{"compound": "SrYNiH5", "space_group": "P21/m", "method": "r2SCAN", "shear modulus [GPa]": 39, "Young's modulus (Y) [GPa]": 97}
{"compound": "PdF2-type NiF2", "method": "r²SCAN+U", "shear modulus [GPa]": 62, "Young's modulus (Y) [GPa]": 162, "observed": "NiF2 (P42/mnm): shear modulus 45.9 GPa"}
{"compound": "NaInSb3As", "space_group": "Pnma", "method": "r2SCAN", "shear modulus [GPa]": 14, "Young's modulus (Y) [GPa]": 35}
{"compound": "Ti6Ru3Os3AsP5", "space_group": "P31m", "method": "r2SCAN", "shear modulus [GPa]": 104, "Young's modulus (Y) [GPa]": 272}